DFT results

1. scission of surface-bound HCOOH into surface-bound HCO and OH on Rh(100): rev-vdW-DF2 (remark: not checked against measurements) surface reaction energy ΔE, each adsorbate in its own cell -0.73 eV
2. dissociation of adsorbed CH3OH into adsorbed CH2OH and H on CO-precovered Ru(10-15) (8.9 CO per nm²), lateral cell area: 1.35 nm²: RPBE//rev-vdW-DF2 (remark: not checked against measurements; the search may have missed a lower arrangement of the layer) surface reaction energy ΔE, each adsorbate in its own cell 0.69 eV
3. the reaction HCHO* → HCO* + H* on N-terminated ε-TaN(10-11): rev-vdW-DF2 (remark: not checked against measurements) surface reaction energy ΔE, each adsorbate in its own cell -0.71 eV
4. dissociation of adsorbed CH3CH(CH2)NCCH3 into adsorbed CH3C(CH2)NCCH3 and H on the Co/Si-terminated CoSi2(110) surface: optB88-vdW//rev-vdW-DF2 (remark: not checked against measurements; the surface itself rearranges) surface reaction energy ΔE, each adsorbate in its own cell 0.33 eV
5. reaction SiCl* → Cl* + Si* on Ni-terminated δ-Ni2Si(100) (axes b < a < c) precovered with 15.3 Si per nm², lateral cell area: 1.05 nm²: r2SCAN+rVV10//rev-vdW-DF2 (remark: not checked against measurements; the surface itself rearranges) surface reaction energy ΔE, each adsorbate in its own cell -0.15 eV
6. reaction Al(CH3CH(CH2)CH3)2(dmap)* → Al(CH3CH(CH2)CH3)(dmap)* + CH3CH(CH2)CH3* on Al-terminated Ni2Al3(10-11), dmap: 1-dimethylamino-2-propoxide: RPBE//rev-vdW-DF2 (remark: this method puts whole depositions too far uphill) surface reaction energy ΔE, each adsorbate in its own cell -0.96 eV
7. Ni adatom formation via Ni(CH3NC(CH3)NCH2)* → Ni* + CH3NC(CH3)NCH2* on the Al-terminated (100) face of NiAl: rev-vdW-DF2 (remark: this method puts whole depositions too far uphill) surface reaction energy ΔE, each adsorbate in its own cell -0.29 eV
8. surface reaction HCOOH* → HCO* + OH* on Mo(110) precovered with 2.3 (EtCp)/nm², lateral cell area: 1.75 nm²: r2SCAN+rVV10//rev-vdW-DF2 (remark: not checked against measurements) surface reaction energy ΔE, each adsorbate in its own cell -1.41 eV
9. I abstraction from adsorbed SiIOCH(CH2N(CH3)2)(CH3), giving SiOCH(CH2N(CH3)2)(CH3)* and I*, on Ni/Si-terminated NiSi(010) (axes b < a < c): optB88-vdW//rev-vdW-DF2 (remark: not checked against measurements) surface reaction energy ΔE, each adsorbate in its own cell -0.12 eV
10. reaction Si2H6* → 2 SiH3* on Si-terminated IrSi(011) (axes b < a < c) precovered with 8.9 Cl per nm², lateral cell area: 1.57 nm²: RPBE//rev-vdW-DF2 (remark: not checked against measurements) surface reaction energy ΔE, each adsorbate in its own cell -0.69 eV
11. reaction SiCl* → Cl* + Si* on Si-terminated NiSi2(111) precovered with 15.6 Si per nm², lateral cell area: 1.15 nm²: r2SCAN+rVV10//rev-vdW-DF2 (remark: not checked against measurements; the surface itself rearranges) surface reaction energy ΔE, each adsorbate in its own cell 0.21 eV
12. dissociation of adsorbed Hf(NH)F3 into adsorbed Hf(NH)F2 and F on the Hf/N-terminated HfN(100) surface: r2SCAN+rVV10//rev-vdW-DF2 (remark: this method puts whole depositions too far uphill) surface reaction energy ΔE, each adsorbate in its own cell 0.77 eV
13. reaction Al(CH3CH(CH2)CH3)* → Al* + CH3CH(CH2)CH3* on Al-terminated D023-ZrAl3(110): rev-vdW-DF2 (remark: this method puts whole depositions too far uphill) surface reaction energy ΔE, each adsorbate in its own cell 0.05 eV
14. amorphous SiO2 with 4.1 OH per nm², etch step (*O)2Si(OH)2 + HF(g) + NH3(g) → (*O)SiF(OH)2 + *OH + NH3(g) (HF breaking the Si-O back bond, with NH3 as the proton's relay), at a site where one Si atom starts bonded to O at 1.60, O at 1.63, O at 1.64, O at 1.64 Å, 1.45 nm² cell: r2SCAN+rVV10 (remark: not checked against measurements; one patch of a glass that a learned potential made; one site of one small amorphous model; the surface is metastable, as it has a lower form) E_rxn, isolated reactants to isolated products -0.58 eV, lowest reaction energy found among the sites, separated reactants to separated products -0.83 eV, reaction energy before product desorption, relative to the separated reactants -1.32 eV
15. La2O3 with an amorphous structure, reaction La-O + HBr → La-Br + H-O of one molecule with one La-O bond, for a single typical 2.46 Å bond, target La 7-fold coordinated by O, leaving O 4-fold by La at 104°, 106° and 135° to the bond: rev-vdW-DF2 on r2SCAN+rVV10 geometries (remark: the same calculation in r2SCAN+rVV10 missed its lab check on reaction energies; a learned potential made the glass; other bonds change too; the search is unsure in glasses with a metal; the molecule falls apart with no barrier; the attacked bond doesn't fully break; includes a lasting rearrangement of the glass) E(product) − E(empty glass) − E(free molecule) -0.96 eV
16. fluorinated monoclinic ZrO2(-111), with 18.0 F per nm², ligand transfer F* + CCl4 → Cl* + CFCl3, which hands Cl to a top Zr atom (originally bonded to 5 F and 3 O), 1.33 nm² cell: HSE06-D3(BJ)//r2SCAN+rVV10 (remark: not checked against measurements; other bonds change too; the product has a lower form; the starting site has a lower form; the surface is metastable, as it has a lower form) E_rxn, isolated reactants to isolated products 0.86 eV, E_des(product) 0.51 eV